DFT results

We ran HSE06 on the Ca_Al-Hf_Al complex in 2H-aluminium nitride (charge -1, spin 1/2, about C1 symmetry, nucleus: Al with 4 N at 1.80 to 1.91 Å, 5.44 Å from the atom with the most spin) (remark: the isotropic part lacks core polarization) and found that its principal ²⁷Al hyperfine coupling of smallest magnitude is 28.2 MHz, its intermediate-magnitude principal component of A(²⁷Al) is 28.3 MHz and its largest-magnitude principal value of the ²⁷Al hyperfine tensor is 31.9 MHz.